Simulation summary

| Crystal | Space group | Case | Functional | Remark | Metastable transition level above valence band (-1/-2) [eV] |
|---|---|---|---|---|---|
| monoclinic HfO2 | P21/c, #14 | point defect V_Hf | DFT-r2SCAN | the host may rearrange around v_Hf(-1) | 1.30 |